At the r²SCAN level, CoFe5P2 (space group No. 1) shows a volume of 11.2 Å³ per atom.

At the r²SCAN level, O6ThV2 (space group No. 65) shows a volume of 12.1 Å³ per atom.

According to r2SCAN+U, Li2Fe4O7 (space group P21) has a volume of 12.4 Å³ per atom.

At the r²SCAN level, KPdCrF6 (space group F-43m) shows a volume of 14.9 Å³ per atom.

At the GGA-PBEsol level, CaSr2 (space group No. 164) shows a volume of 47.9 Å³ per atom.

According to HSEsol, CsTlTi2O5 (space group Cm) has a volume of 16.8 Å³ per atom.

According to r2SCAN+rVV10, LaPdSb (space group No. 186) has a volume of 25.1 Å³ per atom.

At the r2SCAN+rVV10 level, La2NiTcO6 (space group P63/mmc) shows a volume of 12.7 Å³ per atom.